Calculated properties

rev-vdW-DF2 run on (-111) facet of monoclinic ZrO2 hydroxylated to 4.5 bridging OH sites per nm², band of the bend of OH bonded to two Zr (the lower in wavenumber of 2 such; 2 modes per cell) at the reacting site before the step O-H* + HfCl4 → O-HfCl3* + HCl, 1.3 nm² cell (remark: not checked against measurements) finished: IR band intensity per simulation cell (electric field along the surface normal) = 70 km/mol
r2SCAN+rVV10 run on CO/α-cristobalite SiO2(101) with 4.9 Si–CH3 nm⁻², coverage 0.61 per nm², intact (remark: at best metastable, as a reacted form is lower in r2SCAN+rVV10) finished: surface distortion energy = 0.00 eV, E_def(adsorbate) = 0.00 eV, interaction energy of the strained adsorbate and surface in the distortion/interaction analysis = -0.12 eV, non-local van der Waals contribution to the adsorption energy = -0.09 eV, ΔZPE of adsorption = 0.02 eV, harmonic wavenumber of the highest-frequency adsorbate mode = 2190 cm^-1
r2SCAN ΔSCF on r2SCAN+rVV10 geometries run on am-Al2O3 with a surface OH concentration of 7.2 per nm², C atom (bonded to 3 H and Ga; one of 3 alike) of intact adsorbed GaMe3, coverage 0.90 per nm² (remark: not checked against measurements; one small patch, and a learned potential made the glass; the surface is metastable, as it has a lower form; a bond of the surface opens) finished: C 1s XPS chemical shift vs. gas-phase Ga(CH3)3 (C bonded to 3 H and Ga) = -1.40 eV, initial-state part of the C 1s shift (relative to C bonded to 3 H and Ga in gaseous GaMe3) = -0.60 eV, final-state (screening) part of the C 1s shift (relative to C bonded to 3 H and Ga in gaseous GaMe3) = -0.80 eV
rev-vdW-DF2 run on conversion of Sc(cyclo[CCHCHCHCH])* to Sc* and cyclo[CCHCHCHCH]* on Al3Sc(111) with both Al and Sc in the terminating layer (remark: this method missed its lab check; the saddle has no imaginary mode on a rigid slab; the program warned about an electronic state; a much lower path may exist; DFT didn't follow the whole path) finished: activation energy (E_a) relative to the adsorbed reactant state = 1.77 eV
RPBE//r2SCAN+rVV10 run on bulk MnCl2 [R-3m], etch reaction MnCl2(s) + 2 Hacac(g) → Mn(acac)2(g) + 2 HCl(g) (remark: only r2SCAN+rVV10 has a lab check's verdict) finished: total reaction energy per atom removed = 1.09 eV
r2SCAN+rVV10 run on substrate-free Hf0.5Zr0.5O2 film 8 cation layers thick, cut parallel to the (110) plane of the monoclinic P21/c crystal, Hf and Zr in alternate planes, with 2 × (O replaced by 2 F) on each face per 38 Å² cell (remark: not checked against measurements) finished: E_surf (mean of both faces, relative to the crystal and free HF and H2O at 0 K) = -0.21 J m-2, E_rel w.r.t. bulk monoclinic P21/c, HF(g) and H2O(g) at 0 K = -63.3 meV per cation, polymorph energy of the bulk from which the slab was cut, measured from the monoclinic (P21/c) bulk = 0.4 meV per cation, reaction energy ΔE_r of the pristine film with HF, releasing H2O, per O replaced by 2 F (negative if favourable) = -2.406 eV, abs. face-to-face vacuum-level offset = 0.07 eV, ionisation energy change ΔIE from the bare film (bulk band-edge reference, two-face average) = 3.61 eV
r2SCAN+rVV10 run on TiN (100), bare, reaction pyridine → C5H4N* + H* (by C-H scission, on the surface's metal atoms), 1.16 nm² cell (remark: its electronic state is in doubt) finished: transition-state Bader charge of the reacting C atom = 0.22 e, transition-state Bader charge of the reacting H atom = -0.30 e
PBEsol ΔSCF on r2SCAN+rVV10 geometries run on pristine rhodium (111) substrate, surface Rh atom (bonded to 9 Rh, and to F of the adsorbate; level with the adsorbate-free surface's top heavy atom; one of 3 alike) beside adsorbed atomic F, coverage 1.01 per nm² (remark: its lab check passed, but had no case like this) finished: Fermi-referenced Rh 3d5/2 XPS binding energy calibrated to a single measured peak = 306.84 eV, Rh 3d5/2 chemical shift referenced to the substrate's own Rh 3d5/2 line = -0.38 eV